| compound | space group | functional | ε_2 at 3 eV excluding the intraband (Drude) term | ε_2 at 5 eV excluding the intraband (Drude) term |
|---|---|---|---|---|
| In₃Au₂Y₃ | P6̄2m | DFT (r2SCAN) | 14 | 5.0 |